Crystal & Symmetry & System & Method & Remark & Result \\
\hline
Zr2PdAu & P4/mmm & - & DFT (PBEsol) & - & directionally averaged resistivity–mean free path product 6.471 10⁻¹⁶ Ω m²; ab-plane ρ × λ 6.178 10⁻¹⁶ Ω m²; ρ_0 × λ (∥ c) 7.147 10⁻¹⁶ Ω m²; Poisson's ratio (Hill) 0.396; v_L (polycrystal) 4.096 km/s; S-wave velocity of the polycrystalline material 1.702 km/s \\
Ga2Co & P4/mmm, No. 123 & - & DFT (PBEsol) & - & directionally averaged resistivity–mean free path product 9.082 10⁻¹⁶ Ω m²; ab-plane ρ × λ 7.442 10⁻¹⁶ Ω m²; ρ_0 × λ (∥ c) 16.24 10⁻¹⁶ Ω m²; Poisson's ratio (Hill) 0.276; v_L (polycrystal) 5.524 km/s; S-wave velocity of the polycrystalline material 3.075 km/s \\
V3TiC2 & P3m1, No. 156 & constrained to the TiTa3C2 lattice & DFT (PBEsol) & - & directionally averaged resistivity–mean free path product 20.34 10⁻¹⁶ Ω m²; ab-plane ρ × λ 21.96 10⁻¹⁶ Ω m²; ρ_0 × λ (∥ c) 17.73 10⁻¹⁶ Ω m² \\
CaCu2Si & R-3m & - & DFT (PBEsol) & - & directionally averaged resistivity–mean free path product 13.78 10⁻¹⁶ Ω m²; ab-plane ρ × λ 11.15 10⁻¹⁶ Ω m²; ρ_0 × λ (∥ c) 26.07 10⁻¹⁶ Ω m²; Poisson's ratio (Hill) 0.272; v_L (polycrystal) 5.232 km/s; S-wave velocity of the polycrystalline material 2.926 km/s \\
GaLa2Ca & P4mm, No. 99 & - & DFT (PBEsol) & - & directionally averaged resistivity–mean free path product 16.41 10⁻¹⁶ Ω m²; ab-plane ρ × λ 14.12 10⁻¹⁶ Ω m²; ρ_0 × λ (∥ c) 24.24 10⁻¹⁶ Ω m²; Poisson's ratio (Hill) 0.248; v_L (polycrystal) 3.155 km/s; S-wave velocity of the polycrystalline material 1.827 km/s \\
InLaMgSr & P4mm, No. 99 & - & DFT (PBEsol) & - & directionally averaged resistivity–mean free path product 27.02 10⁻¹⁶ Ω m²; ab-plane ρ × λ 28.43 10⁻¹⁶ Ω m²; ρ_0 × λ (∥ c) 24.58 10⁻¹⁶ Ω m²; Poisson's ratio (Hill) 0.289; v_L (polycrystal) 3.369 km/s; S-wave velocity of the polycrystalline material 1.835 km/s \\
AgAu4Sr & F-43m, No. 216 & - & DFT (PBEsol) & - & directionally averaged resistivity–mean free path product 19.36 10⁻¹⁶ Ω m²; Poisson's ratio (Hill) 0.357; v_L (polycrystal) 3.369 km/s; S-wave velocity of the polycrystalline material 1.587 km/s; θ_D^el 196.0 K \\
ZnCuAu & P3m1, No. 156 & - & DFT (PBEsol) & - & directionally averaged resistivity–mean free path product 8.429 10⁻¹⁶ Ω m²; ab-plane ρ × λ 8.287 10⁻¹⁶ Ω m²; ρ_0 × λ (∥ c) 8.727 10⁻¹⁶ Ω m²; Poisson's ratio (Hill) 0.378; v_L (polycrystal) 3.973 km/s; S-wave velocity of the polycrystalline material 1.762 km/s \\
SnCuBa & P-6m2, No. 187 & - & DFT (PBEsol) & - & directionally averaged resistivity–mean free path product 17.45 10⁻¹⁶ Ω m²; ab-plane ρ × λ 12.80 10⁻¹⁶ Ω m²; ρ_0 × λ (∥ c) 64.04 10⁻¹⁶ Ω m²; Poisson's ratio (Hill) 0.350; v_L (polycrystal) 3.262 km/s; S-wave velocity of the polycrystalline material 1.568 km/s \\
In2Ni & P4/mmm, No. 123 & - & DFT (PBEsol) & - & directionally averaged resistivity–mean free path product 9.447 10⁻¹⁶ Ω m²; ab-plane ρ × λ 9.921 10⁻¹⁶ Ω m²; ρ_0 × λ (∥ c) 8.623 10⁻¹⁶ Ω m²; Poisson's ratio (Hill) 0.305; v_L (polycrystal) 4.230 km/s; S-wave velocity of the polycrystalline material 2.240 km/s \\
AlMo3Zr2 & R-3m, No. 166 & - & r2SCAN meta-GGA & doubtful & directionally averaged resistivity–mean free path product 9.360 10⁻¹⁶ Ω m² \\
Cu3RhPt2 & P4/mmm, No. 123 & - & r2SCAN meta-GGA & - & directionally averaged resistivity–mean free path product 7.035 10⁻¹⁶ Ω m²; ab-plane ρ × λ 5.967 10⁻¹⁶ Ω m²; ρ_0 × λ (∥ c) 10.96 10⁻¹⁶ Ω m² \\